Calculated properties

Task: estimate the r²SCAN result for Al occupying Co sites at the coincidence-lattice interface of CoAl(110) against Si-terminated SiC(111) of the 3C polytype (interface area per antisite atom 0.90 nm², commensurate at 8:11 surface cells, 12.4° twist, SiC strains 3.1% / -3.3%) (remark: not checked against measurements; an idealized interface, with no sites tried inside the SiC; the host has moments that may be an artifact; may not be fully relaxed; the interface was relaxed in a higher electronic state).
Answer: segregation energy from a substitutional site in bulk CoAl (negative if bound) (most stable site) -1.11 eV